Formula & Space group & Theory & Result \\
\hline
ZrSnO4 & Cmmm & G0W0+BSE & real part of the complex refractive index at 589 nm with excitonic effects 2.086 \\
Hf3SnSe8 & P2 & PBEsol+D3(BJ)-ATM & cell volume per atom 23.9 Å3/atom \\